Computed values

According to hybrid DFT (HSE06), substitutional Ti on the In site (Ti_In) (6-fold site) in brownmillerite Sr2In2O5 (1 in 8) has a calculated widest gap near the Fermi level of 2.950 eV and a calculated gap between filled and empty levels of 0.000 eV. At the HSE03 level, B5P2AsBi2 [P1] shows a bulk modulus of 128 GPa. At the DFT-PBEsol level, Ru3Rh5 [#25] shows a formation energy of 0.0 eV/atom. According to r²SCAN+rVV10, Ta2TiO6 [P42/mnm] (remark: doubtful: it includes the strain energy of another functional's geometry) has a formation energy of -3.1 eV/atom. According to MVS, Ni substituting for Cu in YbPdCu4 [F-43m] (1 in 16) has a density of states within about 0.4 eV of the Fermi level of 0.292 states/eV per atom. According to hybrid DFT (HSE06), Ti4C3Bi [#194] has a density of states within about 0.4 eV of the Fermi level of 0.379 states/eV per atom. According to DFT-PBEsol, a (100) slab of Nb2W2Mo3 [#12] (5.0 Å film) has a density of states within about 0.2 eV of the Fermi level of 1.244 states/eV per atom. According to hybrid DFT (HSE06), substitutional Fe on the Pt site (Fe_Pt) in SrMg2Pt [#160] (1 in 8) has a substitution energy of 3.3 eV. According to r²SCAN+D3(BJ), a neutral Zn monovacancy (V_Zn) in ZnTa2N4 [#227] (28-atom cell, from the pure elements) has a formation energy of 5.3 eV. According to hybrid DFT (HSE06), a (001) slab of MnRhP [#62] (10.5 Å film) has a work function of 4.4 eV. According to DFT (r2SCAN), Ag2SbAsSe2 [Pmn21] has a volume of 28 Å³/atom. According to optB88-vdW, a (110) slab of full-Heusler ScPd2Sn (4.6 Å film) has a work function of 4.0 eV. According to r²SCAN+rVV10, a neutral Cs monovacancy (V_Cs) (next to 2 Br and 4 Cl) in Cs4Cl3Br [#221] (32-atom cell, from the pure elements) has a formation energy of 5.8 eV. According to DFT (r2SCAN), neutral interstitial Li (Li_i) in Sn12GeSiO16 [#156] (30-atom cell, from the pure elements) has a formation energy of -0.4 eV. At the hybrid DFT (HSE06) level, substitutional Hg on the Ga site (Hg_Ga) (12-fold site) in Ca3Zn2Ga9 [#12] (1 in 18) shows a density of states within about 0.4 eV of the Fermi level of 0.281 states/eV per atom. According to DFT (r2SCAN), MgFe4Sn6 [#121] has a density of states within about 0.4 eV of the Fermi level of 0.563 states/eV per atom, a spin polarisation near the Fermi level of -21.64 % and a largest spin moment on one atom of 2.409 μB.